DFT results

Within hybrid DFT (HSE06), CdAgZn (P-6m2, hexagonal) is found to have an enthalpy of formation of -0.02 eV per atom. Zn4SeS2Te (Pmm2, orthorhombic) was studied in DFT (LDA), where its enthalpy of formation equals -0.51 eV per atom. Within r2SCAN+D3(BJ)-ATM, YLuO4 (C2/m, monoclinic) (remark: doubtful: it includes the strain energy of another functional's geometry) is found to have an enthalpy of formation of -3.26 eV per atom. Within DFT (r2SCAN), MgZnO2 (C2/c, monoclinic) is found to have an enthalpy of formation of -2.14 eV per atom. Within hybrid DFT (HSE06), VTaCO (P-6m2) (remark: doubtful: it includes the strain energy of another functional's geometry) is found to have an enthalpy of formation of -0.83 eV per atom. Within hybrid DFT (HSE06), CoNi3Al2 (P2/m) (remark: doubtful) is found to have an enthalpy of formation of -0.53 eV per atom. Within MACE-MPA-0 (machine-learned potential), In2Al5N4As3 (Cm) (remark: doubtful: it relaxed to a cell whose proportions differ from the given one's by over 8%) is found to have an enthalpy of formation of -0.59 eV per atom. Within RPA@r2SCAN, Hf3TiCN3 (Immm) is found to have an enthalpy of formation of -1.62 eV per atom. Within AM05+SOC, MgZn2Ir (Fm-3m) is found to have an enthalpy of formation of -0.23 eV per atom. GaAl3N3P (Cm, monoclinic) was studied in TM, where its enthalpy of formation equals -0.76 eV per atom. Within SevenNet-l3i5 (machine-learned potential), Zn3HgS3Se (Pm) is found to have an enthalpy of formation of -0.59 eV per atom. LiHgBr3 (C2/m, monoclinic) was studied in PET-OMat-S+D3(BJ) (machine-learned potential), where its enthalpy of formation equals -1.09 eV per atom. Ca2AgAuCu2Si4 (C222, orthorhombic) was studied in r2SCAN+D3(BJ), where its enthalpy of formation equals -0.42 eV per atom. Within DFT (PBEsol), CsRb2ScP2O8 (P-3m1, trigonal) is found to have an enthalpy of formation of -2.62 eV per atom. W4PdSi5 (P4/mmm, tetragonal) was studied in DFT (PBEsol), where its enthalpy of formation equals -0.07 eV per atom. Within hybrid DFT (HSE06), Ta4C2SiGe (P-6m2, hexagonal) is found to have an enthalpy of formation of -0.62 eV per atom.